Q: What does r2SCAN+rVV10 give for ZrO2:Mg (Pca2₁, 3.12% cation-site substitution, 1.56% of O sites vacant for charge balance) ((111) film, in-plane biaxial strain 0%, a single quasi-random Zr31MgO63 configuration) (remark: not checked against measurements)?
A: The mean static permittivity (at fixed strain) is 25.0, the static permittivity normal to the film (at fixed strain) is 25.4, the mean optical permittivity is 4.98, the static permittivity along the long axis a (at fixed strain) is 21.1, the static permittivity along b (at fixed strain) is 26.4 and the static permittivity along the polar axis c (at fixed strain) is 27.5.

Task: estimate the LDA result for t-phase HfO2 (P42/nmc) with 3.12% Mn (cation-site basis) and 1.56% compensating O vacancies (O-site basis) (fully relaxed, single Hf31MnO63 SQS) (remark: the same calculation in r2SCAN+rVV10 missed its lab check; the cell is held, and may deform if free; linear only in small fields; functionals disagree widely).
Answer: mean static permittivity (at fixed strain) 58.0, lowest principal static permittivity (at fixed strain) 19.2, middle principal static permittivity (at fixed strain) 74.1 and highest principal static permittivity (at fixed strain) 80.6